Relaxed structures from a DFT study of the aqueous cleavage of the Si-F bond of Si(OH)F2-F by water; 3 further explicit waters

They can include metastable forms and fragments. Learned potentials proposed many of the starting structures.

The products' complex (3 F, 9 H, 5 O and 1 Si atoms, singlet), relaxed in B3LYP-D4 in a continuum of water:
18
pbc="F F F"
O -1.058 0.75 -1.622
Si 0.373 1.465 -1.71
F 0.201 2.736 -2.662
F 1.418 0.522 -2.483
F 1.103 0.496 1.818
O -1.28 -1.403 -0.098
O -1.166 -0.043 2.183
O 1.036 2.008 -0.351
O 1.362 -1.814 0.21
H -1.198 -0.083 -1.085
H -0.337 -1.72 -0.059
H -1.833 -2.163 -0.335
H -1.725 0.752 2.151
H 0.049 0.277 2.023
H 1.083 1.456 0.469
H 1.483 -1.024 0.773
H 1.878 -1.634 -0.592
H -1.39 -0.579 1.37
